DFT results

AuPSe2 (Pm)
functional: rev-vdW-DF2
density of states within about 0.2 eV of the Fermi energy: 0.158 states/eV per atom
mean Fermi velocity ⟨vF⟩: 2.970 10⁵ m/s

Ba2AuN (Cmcm), +2% isotropic strain within the (001) plane
functional: r2SCAN
elastic strain energy: 4.262 meV per atom
mean in-plane stress σ∥ (positive = tensile): 1.327 GPa

PdAu3Sn6 (P3m1), -0.8% isotropic strain within the (0001) plane
functional: r2SCAN
atomic volume: 23.5 Å³ per atom

PbAt2 (R-3m)
functional: rVV10
directional harmonic mean hole mass ⟨1/mh*⟩⁻¹: 0.388 m_0

Fe5B2Si (I4/mcm), at a pressure of 3 GPa
functional: PBEsol
(V − V0)/V0: -1.353 %

C12H10Cl2ZnN2O4 (P-1)
functional: LDA
remark: doubtful: it includes the strain energy of another functional's geometry
formation enthalpy: -0.50 eV per atom

NbMnAl (P63/mmc), lattice fixed to that of NbMnGa
functional: PBEsol
density of states within about 0.2 eV of the Fermi energy: 0.726 states/eV per atom
spin polarization near the Fermi level: -22.46 %
largest atomic spin magnetic moment: 2.293 μ_B
E_MAE (easy axis > 0): 0.039 meV per atom
MAE density (easy axis if positive): 0.430 MJ/m³
orbital magnetic moment of the most magnetic element: 0.039 μ_B

C12H12Br2Cl2AuN2 (P-1), -1.2% axial strain in the [100] direction
functional: HSE06+D3(BJ)
calculated band gap: 0.00 eV

K5AgO2Se (P4/mmm), +1% axial strain in the [001] direction
functional: LDA
calculated lowest direct bandgap: 1.476 eV

Mn2FeCo4Ni5 (Pmm2), -1.5% isotropic strain within the (001) plane
functional: PBEsol
net magnetic moment μ: 1.21 Bohr magnetons per atom

BaB2O3F2 (P31m)
functional: SCAN+rVV10
atomic volume: 10.7 Å³ per atom

Ag5Pt5Sn2 (Pmmm)
functional: SevenNet-0 (machine-learned potential)
bulk modulus B: 120 GPa